Simulation summary

* FeZn2InN (P4/mmm): r2SCAN meta-GGA (remark: not the ground state; doubtful: the cell isn't fully relaxed) density of states within about 0.2 eV of the Fermi level 0.522 states/eV per atom, spin polarisation near the Fermi level -25.42 %, largest spin moment on one atom 2.856 μB